First-principles data

- Nb2S3 (P21/m): r2SCAN ΔE_f -1.26 eV per atom
- ilmenite-type MnCoO3, (10-14) facet, terminated by O over 2 O: r2SCAN+U outward relaxation of surface O atoms relative to the slab center -0.06 Å
- Cr4AlNiS8 (F-43m), (310) facet, terminated by NiCrS2 (out of NiAlCr2S4) over a half-occupied layer of Cr2S4, AlCrS2 (out of NiAlCr2S4) and Cr2S4, from the bulk band edges: HSE06 electron affinity (EA) 4.03 eV
- Ca10V3O24P3F2 (P-6), (10-11) facet, terminated by O over a half-occupied layer of Ca, O, O and CaOP, from the bulk band edges: HSE06 electron affinity (EA) 1.85 eV
- Al2Y5Sb (I4/mcm), (001) facet, terminated by a half-occupied layer of Sb over 2 Y: r2SCAN half the trace of the surface stress tensor (tensile positive) 0.6 N/m
- MgB2O4 (C2/c), (40-1) surface, ending in O over BO, from the bulk band edges: r2SCAN ionization potential 7.79 eV
- Mg4P6N12S (I-43m), (100) facet, terminated by a half-occupied layer of P over 2 Mg, from the bulk band edges: HSE06 electron affinity (EA) 0.59 eV
- Ca2BiO6As (Cmc21), Ca-on-Bi antisite (CaBi): r2SCAN with HSE06 band edges emission linewidth at room temperature for electron capture by the 0 charge state 0.72 eV
- orthorhombic SiS2, (110) facet, terminated by S over S and 2 Si: r2SCAN+rVV10 half the trace of the surface stress tensor (tensile positive) -0.1 N/m
- β-Si3N4, migration of the Cr interstitial, singly positive, unpaired electrons: 5: r2SCAN E_m along [0 0 1] 0.13 eV
- CrF4 (C2/c), (310) facet, terminated by F over a half-occupied layer of F, F, a half-occupied layer of F, F, F, Cr2F, 2 F, a half-occupied layer of F, F, 2 Cr, 3 F, a half-occupied layer of F and F: r2SCAN+U+rVV10 surface energy σ 0.16 J/m2
- MnSAt (Pmmn): r2SCAN+rVV10 bulk interlayer spacing 8.91 Å, closest interlayer contact distance 4.16 Å